Calculated properties

Formula & Symmetry & Functional & Remark & Energy of mixing from YAgSe2 and YAgTe2 in the P-3m1 structure [meV/atom] \\
\hline
Ag4Y4TeSe7 & P3m1 & DFT-r2SCAN & doubtful: the cell and its end members may not have kept one structure & 6.097 \\